First-principles data

We ran r²SCAN+rVV10 on a surface Co atom (bonded to H and 9 Co; level with the adsorbate-free surface's top heavy atom; one of 4 alike) beside the adsorbed product of the step SiH3* → SiH2* + H* (earlier: SiH4 dissociates at its bond to H) on bare Co(0001) (coverage 1.19 per nm²) (remark: the product may have lower forms) and found that its r(Co-H) is 1.78 angstrom, its min. Co-Co bond distance is 2.41 angstrom and its longest Co–Co bond length is 2.48 angstrom.